LiZr2Pt3As3 (Imm2) was studied in r²SCAN+rVV10, where its heat of formation equals -0.95 eV/atom.
Within r²SCAN+D4, Ga2Se3 (C2/m, No. 12) is found to have a heat of formation of -0.64 eV/atom. Experimentally, Ga2Se3 (phase not stated) has a formation enthalpy of -406 kJ/mol, or -0.841 eV/atom (298 K, emf cell).
Within r²SCAN+rVV10, Li2CuSb (F-43m, No. 216) is found to have a heat of formation of -0.47 eV/atom.
Within DFT-PBEsol, Li2Zn3SiSb4 (I-42m) is found to have a heat of formation of -0.16 eV/atom.
Within r²SCAN+rVV10, Zr2O3(CNO)2 (P-1, No. 2) is found to have a heat of formation of -1.47 eV/atom.
Within r²SCAN+rVV10, Ag2Te3 (C2, No. 5) is found to have a heat of formation of -0.02 eV/atom.
Within DFT-PBE, ScBeC (P63/mmc, No. 194) is found to have a heat of formation of -0.46 eV/atom.
Na2LiB3O6 (C2/c, No. 15) was studied in DFT-r2SCAN, where its heat of formation equals -2.44 eV/atom.